| compound | space group | case | theory | result |
|---|---|---|---|---|
| rhombohedral Zn₄TeSe₃ | R3m | - | r²SCAN+rVV10 | hydrogenic donor binding energy 18.5 meV; hydrogenic donor radius 39.9 Å; static relative permittivity εr screening a point charge 9.8 |
| SrYScTe4 | P2/m | - | HSE06+D3 | calculated minimum vertical gap between the valence and conduction bands 0.82 eV; calculated Eg^SOC 0.54 eV; density 5.37 g cm⁻³; formation energy ΔEcp relative to the most competing phases 63 meV per atom |
| tetragonal zinc aluminum telluride | I4̄ | - | G0W0 with spin-orbit coupling | calculated energy gap 2.68 eV |
| orthorhombic Hf₂₄Si₁₅Sb | Imm2 | (1 0 1) facet | r2SCAN | surface energy γ 2.18 J m⁻² |
| Ag2CdSiTe2Se2 | P1 | - | r²SCAN+rVV10 | shear modulus G 11 GPa; Young modulus 30 GPa |
| orthorhombic gadolinium tritelluride | Cmcm | - | optB88-vdW | density 7.22 g cm⁻³; formation energy ΔEcp relative to the most competing phases -28 meV per atom; N(EF) 0.26 per eV per atom |
| orthorhombic Cu₅Al₆ | Immm | - | r2SCAN | heat of formation -0.18 eV atom⁻¹ |
| D03 Ta3W | Fm-3m | - | PBEsol | bulk modulus B 235 GPa |